Calculated properties

Crystal  Space group  Theory  Result
rhombohedral Rb₂Mg₃CdF₁₂  R-3m  r²SCAN  quadrupole coupling size (Mg) 8.24 MHz; highest NQR line (Mg) 2.42 MHz; field gradient Vzz (Cd) 5.00 ×10²¹ V/m²; field gradient's asymmetry (Cd) 0.00
orthorhombic UMnAl₂  Cmcm  r²SCAN  quadrupole coupling size (Al) 2.71 MHz; highest NQR line (Al) 0.777 MHz